[HSE06] c-diindium trioxide, O self-interstitial adjacent to a substitutional Zr impurity at the In site, charge 0, spin 1/2, on the In site with 6 O at a mean 2.19 Å, about C1 symmetry, nucleus: In with 6 O at 2.13 to 2.27 Å, 3.11 Å from the atom with the most spin (remark: this charge is never the stable one; the isotropic part lacks core polarization): smallest-magnitude principal component of the indium-115 hyperfine interaction = -44.9 MHz, ¹¹⁵In A-tensor principal component (middle in magnitude) = -45.4 MHz, A(¹¹⁵In) principal value (largest in magnitude) = -49.0 MHz
[HSE06] monoclinic indium gallium zinc oxide (InGaZnO4) (P2/m), F in an interstitial position, Ga and Zn ordered in rows, charge +2, spin 3/2, about Cs symmetry, nucleus: In with 6 O at 2.14 to 2.25 Å, 7.38 Å from the atom with the most spin, mean of 2 alike (remark: the isotropic part lacks core polarization): smallest-magnitude principal component of the indium-115 hyperfine interaction = -4.11 MHz, ¹¹⁵In A-tensor principal component (middle in magnitude) = -4.30 MHz, A(¹¹⁵In) principal value (largest in magnitude) = -4.31 MHz